Calculated properties

monoclinic CuAsSe (space group No. 11)
functional: DFT (r2SCAN)
ρ_calc: 6.665 g/cc
average nearest-neighbor distance: 2.438 angstrom
cell parameter a: 3.668 angstrom
b-axis length: 3.601 angstrom
lattice parameter c: 8.211 angstrom
conventional unit cell angle β: 92.54 degrees
observed: CuAsSe (Pbcn): density = 5.5 g/cm³ (single crystal, measured density)

tetragonal UGeO4 (space group No. 141)
functional: DFT-PBEsol
ρ_calc: 7.707 g/cc
average nearest-neighbor distance: 1.849 angstrom
cell parameter a: 7.036 angstrom
lattice parameter c: 6.522 angstrom
average distance from the Ge site to its 4 nearest neighbors: 1.767 angstrom

monoclinic RbKLiAs (space group No. 11)
functional: hybrid DFT (HSE06)
ρ_calc: 2.662 g/cc
average nearest-neighbor distance: 2.971 angstrom
cell parameter a: 6.383 angstrom
b-axis length: 6.082 angstrom
lattice parameter c: 6.829 angstrom
conventional unit cell angle β: 103.8 degrees

orthorhombic RePd5 (space group No. 65)
functional: DFT (r2SCAN)
ρ_calc: 13.48 g/cc
average nearest-neighbor distance: 2.697 angstrom
cell parameter a: 3.898 angstrom
b-axis length: 11.67 angstrom
lattice parameter c: 3.891 angstrom
average distance from the Re site to its 12 nearest neighbors: 2.720 angstrom

triclinic CsTlIn2ICl3 (space group No. 1), P1 ordered phase, 45% dissimilar pairs
functional: DFT (r2SCAN)
ρ_calc: 4.508 g/cc
average nearest-neighbor distance: 2.949 angstrom
cell parameter a: 8.654 angstrom
b-axis length: 8.736 angstrom
lattice parameter c: 8.837 angstrom

In3GaAs3Bi (space group P4/mmm)
functional: DFT (r2SCAN)
ρ_calc: 7.219 g/cc
average nearest-neighbor distance: 2.716 angstrom
cell parameter a: 4.115 angstrom
lattice parameter c: 11.52 angstrom
average distance from the Bi site to its 6 nearest neighbors: 2.965 angstrom

orthorhombic La4BiSe2S (space group No. 69)
functional: DFT (r2SCAN)
ρ_calc: 6.627 g/cc
average nearest-neighbor distance: 3.052 angstrom
cell parameter a: 8.774 angstrom
b-axis length: 12.44 angstrom
lattice parameter c: 17.53 angstrom
average distance from the Bi site to its 6 nearest neighbors: 3.169 angstrom

tetragonal BaTiSn2O6 (space group No. 99)
functional: DFT-PBEsol
ρ_calc: 6.562 g/cc
average nearest-neighbor distance: 2.103 angstrom
cell parameter a: 4.006 angstrom
lattice parameter c: 8.180 angstrom
average distance from the Ti site to its 6 nearest neighbors: 1.977 angstrom

Mg6ZnAl (space group P4/mmm)
functional: DFT (r2SCAN)
ρ_calc: 2.459 g/cc
average nearest-neighbor distance: 3.045 angstrom
cell parameter a: 4.308 angstrom
lattice parameter c: 8.668 angstrom
average distance from the Zn site to its 12 nearest neighbors: 3.045 angstrom

monoclinic Cd4MgSTe4 (space group No. 8)
functional: DFT (r2SCAN)
ρ_calc: 5.174 g/cc
average nearest-neighbor distance: 2.699 angstrom
cell parameter a: 15.00 angstrom
b-axis length: 4.537 angstrom
lattice parameter c: 11.05 angstrom
conventional unit cell angle β: 119.8 degrees

Sn2BiAsSe2S3 (space group Cm)
functional: DFT-PBEsol
ρ_calc: 5.667 g/cc
average nearest-neighbor distance: 2.582 angstrom
cell parameter a: 12.57 angstrom
b-axis length: 5.682 angstrom
lattice parameter c: 8.928 angstrom
conventional unit cell angle β: 134.5 degrees

chalcopyrite AgAlS2 (space group I-42d)
functional: DFT-PBEsol
ρ_calc: 3.995 g/cc
average nearest-neighbor distance: 2.324 angstrom
cell parameter a: 5.627 angstrom
lattice parameter c: 10.45 angstrom
shortest distance between silver and a neighbouring atom: 2.509 angstrom
observed: density = 3.94 g/cm³ (chalcopyrite), a = 5.7 Å (chalcopyrite, 300 K)

orthorhombic Li2GeSe3 (space group No. 44)
functional: DFT (r2SCAN)
ρ_calc: 3.806 g/cc
average nearest-neighbor distance: 2.396 angstrom
cell parameter a: 3.914 angstrom
b-axis length: 12.09 angstrom
lattice parameter c: 5.965 angstrom
average distance from the Li site to its 4 nearest neighbors: 2.532 angstrom

orthorhombic W4Ru2CoCu (space group No. 38)
functional: DFT (r2SCAN)
ρ_calc: 15.58 g/cc
average nearest-neighbor distance: 2.677 angstrom
cell parameter a: 2.741 angstrom
b-axis length: 5.401 angstrom
lattice parameter c: 15.27 angstrom
average distance from the W site to its 14 nearest neighbors: 2.865 angstrom

orthorhombic MgCrGaO4 (space group No. 74)
functional: DFT (r2SCAN)
remark: not the ground state
ρ_calc: 4.912 g/cc
average nearest-neighbor distance: 1.912 angstrom
cell parameter a: 5.817 angstrom
b-axis length: 5.889 angstrom
lattice parameter c: 8.290 angstrom
average distance from the Cr site to its 6 nearest neighbors: 2.002 angstrom

rhombohedral Zr2AuZn3 (space group No. 166)
functional: DFT (r2SCAN)
ρ_calc: 9.298 g/cc
average nearest-neighbor distance: 2.772 angstrom
cell parameter a: 5.232 angstrom
lattice parameter c: 13.01 angstrom
average distance from the Zn site to its 6 nearest neighbors: 2.625 angstrom

orthorhombic Hg5MgSe5Te (space group No. 25)
functional: DFT (r2SCAN)
ρ_calc: 7.109 g/cc
average nearest-neighbor distance: 2.674 angstrom
cell parameter a: 4.417 angstrom
b-axis length: 4.422 angstrom
lattice parameter c: 18.54 angstrom
average distance from the Mg site to its 4 nearest neighbors: 2.679 angstrom

Pb5SiO8 (space group P-1)
functional: r²SCAN+rVV10
ρ_calc: 9.179 g/cc
average nearest-neighbor distance: 1.991 angstrom
cell parameter a: 5.162 angstrom
b-axis length: 5.356 angstrom
lattice parameter c: 8.016 angstrom
average distance from the Si site to its 6 nearest neighbors: 1.811 angstrom

MnBr2 (space group P4/nbm)
functional: DFT-PBEsol
ρ_calc: 4.849 g/cc
average nearest-neighbor distance: 2.562 angstrom
cell parameter a: 6.747 angstrom
lattice parameter c: 6.462 angstrom
average distance from the Br site to its 3 nearest neighbors: 2.754 angstrom
observed: MnBr2 (P-3m1): density = 4.38 g/cm³ (given as specific gravity)

tetragonal Cr7Si (space group No. 139)
functional: DFT (r2SCAN)
ρ_calc: 7.247 g/cc
average nearest-neighbor distance: 2.409 angstrom
cell parameter a: 3.998 angstrom
lattice parameter c: 11.24 angstrom
average distance from the Cr site to its 8 nearest neighbors: 2.441 angstrom

monoclinic Al3TeSe2 (space group No. 12)
functional: HSE06+D3
ρ_calc: 3.638 g/cc
average nearest-neighbor distance: 2.489 angstrom
cell parameter a: 17.68 angstrom
b-axis length: 3.864 angstrom
lattice parameter c: 10.33 angstrom
conventional unit cell angle β: 108.6 degrees

orthorhombic Sc3Cu (space group No. 63)
functional: DFT (r2SCAN)
ρ_calc: 3.860 g/cc
average nearest-neighbor distance: 2.735 angstrom
cell parameter a: 3.361 angstrom
b-axis length: 11.58 angstrom
lattice parameter c: 8.771 angstrom
average distance from the Cu site to its 6 nearest neighbors: 2.736 angstrom

Ca3Al3Sn2VO14 (space group P321)
functional: hybrid DFT (HSE06)
ρ_calc: 4.139 g/cc
average nearest-neighbor distance: 1.890 angstrom
cell parameter a: 8.173 angstrom
lattice parameter c: 4.948 angstrom
average distance from the V site to its 6 nearest neighbors: 1.888 angstrom

rhombohedral Al5NAs2Bi2 (space group No. 160)
functional: DFT (r2SCAN)
ρ_calc: 5.049 g/cc
average nearest-neighbor distance: 2.358 angstrom
cell parameter a: 4.026 angstrom
lattice parameter c: 50.37 angstrom
average distance from the Bi site to its 4 nearest neighbors: 2.658 angstrom

hexagonal TiMoSeTe3 (space group No. 187)
functional: r²SCAN+rVV10
ρ_calc: 6.623 g/cc
average nearest-neighbor distance: 2.702 angstrom
cell parameter a: 3.582 angstrom
lattice parameter c: 27.32 angstrom
average distance from the Ti site to its 6 nearest neighbors: 2.675 angstrom

trigonal VPd4Si5 (space group No. 156)
functional: DFT (r2SCAN)
ρ_calc: 6.417 g/cc
average nearest-neighbor distance: 2.447 angstrom
cell parameter a: 3.896 angstrom
lattice parameter c: 12.14 angstrom
average distance from the Pd site to its 8 nearest neighbors: 2.539 angstrom

VSn2PtTe8 (space group P3m1)
functional: rev-vdW-DF2
ρ_calc: 7.328 g/cc
average nearest-neighbor distance: 2.862 angstrom
cell parameter a: 4.058 angstrom
lattice parameter c: 23.91 angstrom
average distance from the V site to its 6 nearest neighbors: 2.768 angstrom

cubic Rb3TaS4 (space group No. 217)
functional: hybrid DFT (HSE06)
ρ_calc: 3.499 g/cc
average nearest-neighbor distance: 2.668 angstrom
cell parameter a: 8.127 angstrom
first-shell ⟨d⟩ at the S site: 2.279 angstrom

orthorhombic Fr2Sb3 (space group No. 69)
functional: DFT-PBEsol
ρ_calc: 5.538 g/cc
average nearest-neighbor distance: 3.278 angstrom
cell parameter a: 10.05 angstrom
b-axis length: 11.45 angstrom
lattice parameter c: 16.91 angstrom
average distance from the Sb site to its 2 nearest neighbors: 2.779 angstrom

Sc2TiO3 (space group P-3m1)
functional: DFT (r2SCAN)
ρ_calc: 4.843 g/cc
average nearest-neighbor distance: 2.188 angstrom
cell parameter a: 3.125 angstrom
lattice parameter c: 7.532 angstrom
average distance from the O site to its 6 nearest neighbors: 2.198 angstrom

VSn2 (space group I4/mcm)
functional: DFT (r2SCAN)
ρ_calc: 7.933 g/cc
average nearest-neighbor distance: 2.782 angstrom
cell parameter a: 6.766 angstrom
lattice parameter c: 5.274 angstrom
shortest distance between tin and a neighbouring atom: 2.854 angstrom

NbCo4Ti5 (space group P4/mmm)
functional: DFT-PBEsol
ρ_calc: 6.958 g/cc
average nearest-neighbor distance: 2.576 angstrom
cell parameter a: 2.954 angstrom
lattice parameter c: 15.53 angstrom
first-shell ⟨d⟩ at the Ti site: 2.550 angstrom